DFT results

At the LDA level, a (10-10)-oriented slab of SrPt2CuSi2 (about 11 Å thick (on the ordered crystal's own axes)) (remark: doubtful) shows a density of states within about 0.2 eV of the Fermi level of 0.364 states/eV per atom.

At the PBEsol level, FrK2NbO4 (space group I-42m, #121) shows an energy of formation of -2.20 eV per atom.